Computed values

Compound & Case & Theory & Remark & Overall energy barrier for the domain wall to pass the defect, easier direction [eV] & Overall DW propagation barrier across the defect site (harder direction) [eV] & Domain-wall motion barrier without the defect, for the same wall area [eV] \\
\hline
(Mg_Zn)₂ complex at the 180° domain wall lying in the (21$\bar{3}$0) plane of wurtzite ZnO & IDB* structure, kink-kink separation 2.5 cells, kink-mediated wall motion using the existing kinks, charge q = 0, defect at (0.333, 0.667, 0) + (-0.667, -0.333, 0) in nonpolar-parent fractional coordinates, areal density 1/(89 Å²) on the wall & r2SCAN on r2SCAN+rVV10 geometries & not checked against measurements & 0.516 & 0.516 & 0.486 \\